DFT results

According to r2SCAN-D4//rev-vdW-DF2, solid Ti(C18H15As)Cl4 (C18H15As has SMILES c1ccc([As](c2ccccc2)c2ccccc2)cc1) (molecular crystal, space group P21/c, 4 formula units per primitive cell) (remark: the same calculation in rev-vdW-DF2 missed its lab check on differences between like compounds) has a sublimation energy excluding zero-point and thermal contributions of 140.7 kJ/mol, an enthalpy of sublimation at 298 K, estimated as the static sublimation energy minus 2RT of 135.8 kJ/mol and a D4 term of the sublimation energy excluding zero-point and thermal effects of 92.3 kJ/mol.

According to rev-vdW-DF2, solid Al(C7H13N)Cl2H (C7H13N has SMILES C1CN2CCC1CC2) (molecular crystal, space group P21/c, hypothetical packing copied from the Ga analogue) (remark: this method missed its lab check on differences between like compounds; this functional's sublimation energies depend on the pseudopotentials) has a sublimation energy excluding zero-point and thermal contributions of 111.2 kJ/mol, a Δ_subH at 298 K of 106.7 kJ/mol, an intermolecular cohesive energy (molecules fixed in their crystal conformation) of 114.7 kJ/mol and a ΔE_relax (isolated molecule, crystal geometry → optimized geometry) of -3.5 kJ/mol.

According to rev-vdW-DF2, the sublimation 1/2 Ta2(OiPr)8(OMe)2(s) → TaC13H31O5(g) (molecular crystal, space group P-1, 1 formula unit per primitive cell) (remark: this method missed its lab check on differences between like compounds; this functional's sublimation energies depend on the pseudopotentials) has a sublimation energy excluding zero-point and thermal contributions of 152.4 kJ/mol and a Δ_subH at 298 K of 148.2 kJ/mol.

At the r2SCAN-D4//rev-vdW-DF2 level, solid C14H42Si7 (SMILES C[Si](C)(C)[Si]1([Si](C)(C)C)[Si](C)(C)[Si](C)(C)[Si](C)(C)[Si]1(C)C) (molecular crystal, space group C2, 2 formula units per primitive cell) (remark: the same calculation in rev-vdW-DF2 missed its lab check on differences between like compounds) shows a sublimation energy excluding zero-point and thermal contributions of 104.0 kJ/mol, an enthalpy of sublimation at 298 K, estimated as the static sublimation energy minus 2RT of 99.0 kJ/mol and a D4 term of the sublimation energy excluding zero-point and thermal effects of 80.4 kJ/mol.

At the r2SCAN+rVV10//rev-vdW-DF2 level, the transfer of Ta2Cl10 from the crystal to the gas phase (molecular crystal, space group C2/m, 3 formula units per primitive cell) (remark: the same calculation in rev-vdW-DF2 missed its lab check on differences between like compounds) shows a sublimation energy excluding zero-point and thermal contributions of 120.0 kJ/mol and a Δ_subH at 298 K of 114.8 kJ/mol.

According to rev-vdW-DF2, solid Ru(C12H17O)(C5Me5) (C12H17O has SMILES C=C(C)C=C1C=C([O-])CC(C)(C)C1) (molecular crystal, space group P21/c, 4 formula units per primitive cell) (remark: this method missed its lab check on differences between like compounds; this functional's sublimation energies depend on the pseudopotentials) has a sublimation energy excluding zero-point and thermal contributions of 133.9 kJ/mol, an enthalpy of sublimation at 298 K, estimated as the static sublimation energy minus 2RT of 128.9 kJ/mol, an intermolecular cohesive energy (molecules fixed in their crystal conformation) of 138.1 kJ/mol and a ΔE_relax (isolated molecule, crystal geometry → optimized geometry) of -4.3 kJ/mol.

At the r2SCAN+rVV10//rev-vdW-DF2 level, solid Ba(C14H23)2(thf) (C14H23 has SMILES CC(C)c1cc(C(C)C)c(C(C)C)[cH-]1) (molecular crystal, space group C2/c, 2 formula units per primitive cell, hypothetical packing copied from the Sr analogue) (remark: the same calculation in rev-vdW-DF2 missed its lab check on differences between like compounds) shows a sublimation energy excluding zero-point and thermal contributions of 191.1 kJ/mol and an enthalpy of sublimation at 298 K, estimated as the static sublimation energy minus 2RT of 186.1 kJ/mol.

According to rev-vdW-DF2, solid Zn(C12H27N2Si)(Et) (C12H27N2Si has SMILES CC(C)(C)[N-][Si](C)(C)CN1CCCCC1) (molecular crystal, space group P-1, 2 formula units per primitive cell) (remark: this method missed its lab check on differences between like compounds; this functional's sublimation energies depend on the pseudopotentials) has a sublimation energy excluding zero-point and thermal contributions of 119.3 kJ/mol, an enthalpy of sublimation at 298 K, estimated as the static sublimation energy minus 2RT of 114.3 kJ/mol, an intermolecular cohesive energy (molecules fixed in their crystal conformation) of 122.7 kJ/mol and a ΔE_relax (isolated molecule, crystal geometry → optimized geometry) of -3.4 kJ/mol.

At the PBE0-D4//rev-vdW-DF2 level, the sublimation In2(C2H7N2)2(Me)4(s) → In2(C2H7N2)2(Me)4(g) (C2H7N2 has SMILES CN(C)[NH-]) (molecular crystal, space group P-1, 1 formula unit per primitive cell, hypothetical packing copied from the Ga analogue) (remark: the same calculation in rev-vdW-DF2 missed its lab check on differences between like compounds; the real compound may be bridged, and far less volatile) shows a sublimation energy excluding zero-point and thermal contributions of 93.8 kJ/mol, a Δ_subH at 298 K of 87.9 kJ/mol and a D4 term of the sublimation energy excluding zero-point and thermal effects of 99.9 kJ/mol.

At the r2SCAN-D4//rev-vdW-DF2 level, solid Ti(C10H11)Cl3 (C10H11 has SMILES c1cc2c([cH-]1)C1CCC2C1) (molecular crystal, space group Pca21, 4 formula units per primitive cell) (remark: the same calculation in rev-vdW-DF2 missed its lab check on differences between like compounds) shows a sublimation energy excluding zero-point and thermal contributions of 96.6 kJ/mol, an enthalpy of sublimation at 298 K, estimated as the static sublimation energy minus 2RT of 91.6 kJ/mol and a D4 term of the sublimation energy excluding zero-point and thermal effects of 55.5 kJ/mol.

At the r2SCAN+rVV10//rev-vdW-DF2 level, solid Zr(C13H19)(C7H7) (C13H19 has SMILES C=C(C)[CH-]C1=CCC2CC1C2(C)C, C7H7 has SMILES C1=CC=C[CH-]C=C1) (molecular crystal, space group P212121, 4 formula units per primitive cell) (remark: the same calculation in rev-vdW-DF2 missed its lab check on differences between like compounds) shows a sublimation energy excluding zero-point and thermal contributions of 133.3 kJ/mol and an enthalpy of sublimation at 298 K, estimated as the static sublimation energy minus 2RT of 128.4 kJ/mol.

At the r2SCAN+rVV10//rev-vdW-DF2 level, solid Sn(C6H11S)4 (C6H11S has SMILES [S-]C1CCCCC1) (molecular crystal, space group P42/n, 2 formula units per primitive cell) (remark: the same calculation in rev-vdW-DF2 missed its lab check on differences between like compounds) shows a sublimation energy excluding zero-point and thermal contributions of 183.4 kJ/mol and a Δ_subH at 298 K of 181.8 kJ/mol.